Calculated properties

(100)-oriented Mg6GeO8 surface (Fm-3m) / r2SCAN / adsorption energy of whole NH3 in the try's functional -1.60 eV